Simulation summary

Task: estimate the ωB97M-V//ωB97X-D3(BJ) result for gaseous Sn(hmds) (name: (bis(trimethylsilyl)amido)tin).
Answer: Sn 5p component of the MO emptied upon vertical ionization 92 % and RMS radius of the orbital vacated by vertical ionization 1.9 Å

Task: estimate the ωB97M-V//ωB97X-D3(BJ) result for gaseous SnH2Cl (name: chlorodihydridotin).
Answer: Sn 5p component of the MO emptied upon vertical ionization 55 %, Sn 5s component of the MO emptied upon vertical ionization 16 %, H 1s component of the MO emptied upon vertical ionization 13 %, Cl 3p component of the MO emptied upon vertical ionization 12 %, residual weight of the vertically ionized orbital after projecting out the occupied free-atom shells 4 % and RMS radius of the orbital vacated by vertical ionization 1.8 Å

Q: What does ωB97M-V//ωB97X-D3(BJ) give for gaseous SnMe(OMe)2 (name: dimethoxo(methyl)tin)?
A: The Sn 5p component of the MO emptied upon vertical ionization is 34 %, the O 2p component of the MO emptied upon vertical ionization is 23 %, the Sn 5s component of the MO emptied upon vertical ionization is 21 %, the C 2p component of the MO emptied upon vertical ionization is 12 %, the residual weight of the vertically ionized orbital after projecting out the occupied free-atom shells is 4 % and the RMS radius of the orbital vacated by vertical ionization is 2.0 Å.